In3Se2 (R-3m)
functional: G0W0 from r2SCAN
G0W0 band narrowing at the Fermi level (r2SCAN starting point): -2 %
occupied quasiparticle bandwidth from one-shot GW on r2SCAN: 1.23 eV
G0W0 quasiparticle weight at the Fermi level (r2SCAN starting point): 0.714

Li4Ta3TeO12 (P1)
functional: G0W0 from r2SCAN
G0W0 band narrowing at the Fermi level (r2SCAN starting point): -5 %
occupied quasiparticle bandwidth from one-shot GW on r2SCAN: 0.74 eV
G0W0 quasiparticle weight at the Fermi level (r2SCAN starting point): 0.544

BaCdBi2 (I4/mmm)
functional: G0W0 from r2SCAN
G0W0 band narrowing at the Fermi level (r2SCAN starting point): -6 %
occupied quasiparticle bandwidth from one-shot GW on r2SCAN: 4.99 eV
G0W0 quasiparticle weight at the Fermi level (r2SCAN starting point): 0.705

NaSn3Se4 (Cmmm)
functional: G0W0 from r2SCAN
G0W0 band narrowing at the Fermi level (r2SCAN starting point): -1 %
occupied quasiparticle bandwidth from one-shot GW on r2SCAN: 8.38 eV
G0W0 quasiparticle weight at the Fermi level (r2SCAN starting point): 0.71

Bi2O2(BO3) (Cmc21)
functional: G0W0 from r2SCAN
G0W0 band narrowing at the Fermi level (r2SCAN starting point): -2 %
occupied quasiparticle bandwidth from one-shot GW on r2SCAN: 7.21 eV
G0W0 quasiparticle weight at the Fermi level (r2SCAN starting point): 0.569

CaHf4Se8 (R-3m)
functional: G0W0 from r2SCAN
G0W0 band narrowing at the Fermi level (r2SCAN starting point): 0.00 %
occupied quasiparticle bandwidth from one-shot GW on r2SCAN: 0.69 eV
G0W0 quasiparticle weight at the Fermi level (r2SCAN starting point): 0.652

Hf2S3 (C2/m)
functional: G0W0 from r2SCAN
G0W0 band narrowing at the Fermi level (r2SCAN starting point): -1 %
occupied quasiparticle bandwidth from one-shot GW on r2SCAN: 1.86 eV
G0W0 quasiparticle weight at the Fermi level (r2SCAN starting point): 0.695

Rb2HgAsI6 (Fm-3m)
functional: G0W0 from r2SCAN
G0W0 band narrowing at the Fermi level (r2SCAN starting point): -5 %
occupied quasiparticle bandwidth from one-shot GW on r2SCAN: 6.14 eV
G0W0 quasiparticle weight at the Fermi level (r2SCAN starting point): 0.698

NaNb2O4 (Imm2)
functional: G0W0 from r2SCAN
G0W0 band narrowing at the Fermi level (r2SCAN starting point): 1 %
occupied quasiparticle bandwidth from one-shot GW on r2SCAN: 0.67 eV
G0W0 quasiparticle weight at the Fermi level (r2SCAN starting point): 0.586

TiTeS (P3m1)
functional: G0W0 from r2SCAN
G0W0 band narrowing at the Fermi level (r2SCAN starting point): -6 %
occupied quasiparticle bandwidth from one-shot GW on r2SCAN: 5.99 eV
G0W0 quasiparticle weight at the Fermi level (r2SCAN starting point): 0.64

K2BaBi3O9 (P-3m1)
functional: G0W0 from r2SCAN
G0W0 band narrowing at the Fermi level (r2SCAN starting point): -21 %
occupied quasiparticle bandwidth from one-shot GW on r2SCAN: 14.39 eV
G0W0 quasiparticle weight at the Fermi level (r2SCAN starting point): 0.676

Ba3TaO6 (C2/m)
functional: G0W0 from r2SCAN
G0W0 band narrowing at the Fermi level (r2SCAN starting point): -3 %
occupied quasiparticle bandwidth from one-shot GW on r2SCAN: 4.08 eV
G0W0 quasiparticle weight at the Fermi level (r2SCAN starting point): 0.454

TlSn2Se3 (Immm)
functional: G0W0 from r2SCAN
G0W0 band narrowing at the Fermi level (r2SCAN starting point): 0.00 %
occupied quasiparticle bandwidth from one-shot GW on r2SCAN: 8.02 eV
G0W0 quasiparticle weight at the Fermi level (r2SCAN starting point): 0.73

Hf3N (P6322)
functional: G0W0 from r2SCAN
G0W0 band narrowing at the Fermi level (r2SCAN starting point): 1 %
occupied quasiparticle bandwidth from one-shot GW on r2SCAN: 6.83 eV
G0W0 quasiparticle weight at the Fermi level (r2SCAN starting point): 0.693

LiHf3Se6 (P-31m)
functional: G0W0 from r2SCAN
G0W0 band narrowing at the Fermi level (r2SCAN starting point): -3 %
occupied quasiparticle bandwidth from one-shot GW on r2SCAN: 0.43 eV
G0W0 quasiparticle weight at the Fermi level (r2SCAN starting point): 0.646

NaO (Pm-3m)
functional: G0W0 from r2SCAN
G0W0 band narrowing at the Fermi level (r2SCAN starting point): 12 %
occupied quasiparticle bandwidth from one-shot GW on r2SCAN: 3.60 eV
G0W0 quasiparticle weight at the Fermi level (r2SCAN starting point): 0.477